Simulation summary

amorphous-phase InGaZnO₄, Ga atom (with a share of the trapped electrons; neighbours O at 1.81, 1.83 and 1.96 Å; nearest metal Ga at 2.60 Å; 1.56 Å from the defect) at an O vacancy (charge 0; the missing O was bonded to 2 Ga and 1 Zn; nearest metals Ga at 1.6 Å, Ga at 1.6 Å, Zn at 2.0 Å, Zn at 3.8 Å and In at 3.8 Å)
functional: HSE06 on r2SCAN geometries
remark: such values missed their lab check; a learned potential made the glass
quadrupole interaction constant C_Q of the ⁷¹Ga nucleus: 26.3 MHz
electric field gradient asymmetry parameter: 0.33

non-crystalline In–Ga–Zn oxide with [In]:[Ga]:[Zn] = 1:3:6, Ga atom (bonded to 4 O; 3.07 Å from the defect) at an O vacancy (charge +2; the missing O was bonded to 1 In, 2 Ga and 1 Zn; nearest metals Zn at 2.3 Å, In at 2.6 Å, Ga at 2.8 Å, Ga at 2.9 Å and Ga at 3.1 Å)
functional: LAK on r2SCAN geometries
remark: such values missed their lab check; a learned potential made the glass; the sign means little, as η is near 1
quadrupole interaction constant C_Q of the ⁷¹Ga nucleus: 9.6 MHz

amorphous-phase Ga₂O₃, Ga atom (bonded to 5 O; 3.22 Å from the defect) at an O vacancy holding one H (charge +1; as H on metal; the missing O was bonded to 4 Ga; nearest metals Ga at 1.8 Å, Ga at 2.1 Å, Ga at 2.2 Å, Ga at 2.3 Å and Ga at 3.4 Å)
functional: HSE06 on r2SCAN geometries
remark: such values missed their lab check; a learned potential made the glass
quadrupole interaction constant C_Q of the ⁷¹Ga nucleus: -17.4 MHz

a-Ga-Zn-O (cation ratio Ga:Zn = 1:2), Ga atom (bonded to 4 O; 2.36 Å from the defect) at interstitial H (charge +1; as a hydroxyl; nearest metals Ga at 2.4 Å, Zn at 2.4 Å, Zn at 2.4 Å, Zn at 2.7 Å and Zn at 2.9 Å)
functional: r2SCAN meta-GGA
remark: such values missed their lab check; a learned potential made the glass; includes a lasting rearrangement of the glass
quadrupole interaction constant C_Q of the ⁷¹Ga nucleus: 12.6 MHz
electric field gradient asymmetry parameter: 0.71

a-In-Ga-O (cation ratio In:Ga = 1:1), Ga atom (bonded to 3 O and 1 H; to 4 O without the defect; 1.72 Å from the defect) at an O vacancy holding two H (charge +2; as one H on metal and a hydroxyl; the missing O was bonded to 1 In and 2 Ga; nearest metals Ga at 1.8 Å, Ga at 1.9 Å, In at 2.4 Å, Ga at 3.4 Å and In at 3.8 Å)
functional: HSE06 on r2SCAN geometries
remark: such values missed their lab check; a learned potential made the glass
quadrupole interaction constant C_Q of the ⁷¹Ga nucleus: -31.5 MHz

amorphous In-Ga oxide (In:Ga = 3:1), Ga atom (bonded to 4 O; 3.91 Å from the defect) at an O vacancy holding one H (charge +1; as H on metal; the missing O was bonded to 1 In and 2 Ga; nearest metals Ga at 2.1 Å, In at 2.3 Å, Ga at 2.7 Å, Ga at 3.3 Å and In at 3.5 Å)
functional: LAK on r2SCAN geometries
remark: such values missed their lab check; a learned potential made the glass
quadrupole interaction constant C_Q of the ⁷¹Ga nucleus: 32.3 MHz

a-In-Ga-O (cation ratio In:Ga = 1:5), Ga atom (bonded to 4 O; 2.31 Å from the defect) at an O vacancy holding two H (charge +2; as one H on metal and a hydroxyl; the missing O was bonded to 3 Ga; nearest metals Ga at 2.0 Å, Ga at 2.2 Å, Ga at 2.6 Å, Ga at 3.2 Å and Ga at 3.4 Å)
functional: r2SCAN meta-GGA
remark: such values missed their lab check; a learned potential made the glass; the sign means little, as η is near 1
quadrupole interaction constant C_Q of the ⁷¹Ga nucleus: -6.3 MHz
electric field gradient asymmetry parameter: 0.96

non-crystalline In–Ga–Zn oxide with [In]:[Ga]:[Zn] = 1:2:1, Ga atom (with a share of the trapped electrons; neighbours O at 1.89, 1.94, 1.95 and 2.07 Å; nearest metal In at 2.75 Å; 1.75 Å from the defect) at an O vacancy (charge 0; the missing O was bonded to 1 In and 2 Ga; nearest metals In at 1.6 Å, Ga at 1.7 Å, Ga at 2.1 Å, Ga at 3.5 Å and Ga at 3.7 Å)
functional: LAK on r2SCAN geometries
remark: such values missed their lab check; a learned potential made the glass
quadrupole interaction constant C_Q of the ⁷¹Ga nucleus: 22.3 MHz
electric field gradient asymmetry parameter: 0.10

non-crystalline In–Ga–Zn oxide with [In]:[Ga]:[Zn] = 1:3:2, Ga atom (bonded to 6 O at 1.99 to 2.20 Å), sample 5, generated by quenching, no defect introduced
functional: r2SCAN meta-GGA
remark: such values missed their lab check; a learned potential made the glass
quadrupole interaction constant C_Q of the ⁷¹Ga nucleus: 9.4 MHz
electric field gradient asymmetry parameter: 0.51

a-Ga-Zn-O (cation ratio Ga:Zn = 5:1), Ga atom (bonded to 4 O; 3.87 Å from the defect) (the higher in coupling of 2 such) at an O vacancy holding one H (charge -1; as H on metal; the missing O was bonded to 3 Ga; nearest metals Ga at 1.6 Å, Ga at 1.8 Å, Ga at 2.1 Å, Ga at 3.4 Å and Ga at 3.4 Å)
functional: HSE06 on r2SCAN geometries
remark: such values missed their lab check; a learned potential made the glass; metals trap two of the electrons, and in HSE06 such forms are almost never as stable as charge +1
quadrupole interaction constant C_Q of the ⁷¹Ga nucleus: 13.6 MHz